Simulation summary

Within rev-vdW-DF2, palladium ditelluride (PdTe2) (Pnma) is found to have a mean density of states in a window of roughly ±0.4 eV centred on EF of 0.455 states/eV per atom.
AsC2Nb4Zn (Amm2) was studied in DFT-r2SCAN, where its mean density of states in a window of roughly ±0.4 eV centred on EF equals 0.341 states/eV per atom.
Zirconium on the scandium site in scandium platinum copper germanide Sc3Pt3CuGe2 (P31m) (1 in 9) was studied in DFT-HSE06, where its mean density of states in a window of roughly ±0.4 eV centred on EF equals 0.392 states/eV per atom.
Within vdW-DF-cx, carbon on the nitrogen site (site 3 of 3) in AlAsB3N3 (Pm) (1 in 12) is found to have a mean density of states in a window of roughly ±0.4 eV centred on EF of 0.105 states/eV per atom.
A neutral nickel vacancy (7-fold site) in strontium nickel silicide SrNi3Si2 (P63/mmc) (36-atom cell) was studied in DFT-PBEsol, where its mean density of states in a window of roughly ±0.4 eV centred on EF equals 0.508 states/eV per atom.
Within DFT-r2SCAN, magnesium on the indium site (site 4 of 5) in BIn5N3P3 (P3m1) (20% Mg) is found to have a mean density of states in a window of roughly ±0.4 eV centred on EF of 0.277 states/eV per atom.
Within DFT-PBEsol, a neutral palladium antisite on the aluminum site (10-fold site) in Sr-Pd-Al compound SrPd4Al8 (C2/m) (26-atom cell) is found to have a mean density of states in a window of roughly ±0.4 eV centred on EF of 0.360 states/eV per atom.
Silicon on the carbon site in CHf2N (R3m) (1 in 7) was studied in DFT-PBEsol, where its mean density of states in a window of roughly ±0.4 eV centred on EF equals 0.317 states/eV per atom.